First-principles data

* orthorhombic Cu₂GeS₄Zn, Pt replacing Cu, 1 in 8: DFT (r2SCAN) unit-cell parameter a 7.381 Å, cell length b 6.549 Å, lattice parameter c 6.199 Å, ⟨d⟩ from the doped site to its 4 NNs 2.462 Å, lattice volume change on a per-atom basis 1.053 %
* hexagonal AsTa (#194): DFT (r2SCAN) unit-cell parameter a 3.379 Å, lattice parameter c 6.990 Å, ρ 12.29 g/cm^3, mean nearest-neighbour distance 2.619 Å, separation of the closest pair of atoms 2.619 Å
* fluorite-type PtSn₂, Be replacing Pt, 1 in 8: DFT (r2SCAN) unit-cell parameter a 6.472 Å, ⟨d⟩ from the doped site to its 8 NNs 2.762 Å, lattice volume change on a per-atom basis -0.395 %
* cubic AlCoFeNi (#216): DFT-PBEsol unit-cell parameter a 5.651 Å
* tetragonal CoNi₂Pt₂ (#107): DFT (r2SCAN) unit-cell parameter a 2.681 Å, lattice parameter c 17.66 Å
* D022 Pt₃V, As replacing Pt (site 2 of 2), 1 in 24: DFT (r2SCAN) unit-cell parameter a 3.854 Å, lattice parameter c 7.971 Å, ⟨d⟩ from the doped site to its 12 NNs 2.769 Å, lattice volume change on a per-atom basis 0.531 %
* Ti2InS (R-3m): DFT (r2SCAN) unit-cell parameter a 3.398 Å, lattice parameter c 21.33 Å
* monoclinic As₂Hg₃S₃Se₁₀Zn₁₂ (#8), close pair: DFT (r2SCAN) unit-cell parameter a 6.913 Å, cell length b 11.98 Å, lattice parameter c 16.97 Å, d_min(As–As) 3.990 Å